NiAs-type CrTe, Br substitutional on Te, 16.7% Br; LDA (VWN); density of states within about 0.4 eV of the Fermi energy: 0.588 states/eV per atom; spin polarization near the Fermi level: 52.33 %; cell spin magnetic moment: 24.46 μ_B; maximum site-projected spin moment: 3.780 μ_B